Computed values

Calculations on Rb3PuP2O8 (No. 12) with r2SCAN yield a V/N of 16.9 A^3/atom. Calculations on the scandium hafnium germanide ScHfGe (No. 129) with r2SCAN yield a R(450 nm) of 52 %, a R(550 nm) of 51 %, a R(633 nm) of 48 % and a R(650 nm) of 46 %. With r2SCAN, we obtain for the 151Eu Mössbauer spectrum of Rb2NaEuF6 (I4/m) an isomeric shift of Eu referred to EuF3 of 2.6 mm/s. With r2SCAN, we obtain for lithium monoboride (No. 194) an interband ε2 at 3 eV of 1.3 and an interband ε2 at 5 eV of 1.7.